Calculated properties

3C-SiC (F4̄3m), rhodium-for-silicon substitution (RhSi), q = +1, n_def = 1 × 10²⁰ cm⁻³, no scattering by free carriers by HSE06 (partly with r²SCAN force constants) + T-matrix and Boltzmann transport (remark: the same calculation in r2SCAN missed its lab check on dopants that give free carriers; the defect's scattering is probably a little low; may not be converged in the phonon mesh; from a small supercell, whose images affect the defect strongly) => lattice thermal conductivity at 300 K (free paths limited by boundaries to 20 nm) 31.1 W/(m K), lattice thermal conductivity at 300 K (free paths limited by boundaries to 100 nm) 68.9 W/(m K), lattice thermal conductivity at 300 K (free paths limited by boundaries to 1000 nm) 112 W/(m K)